First-principles data

Cu1 Gd1 O2 (R-3m, no. 166) by r2SCAN+U with the gap of HSE06, with independent particles → extinction coefficient k of the film at 365 nm 0.00, refractive index n of the film at 365 nm 2.37
As1 In3 P2 (Imm2, no. 44) by r2SCAN → theoretical density 5.00 g/cm^3, energy relative to competing phases 3 meV/atom, E_coh 3.18 eV per atom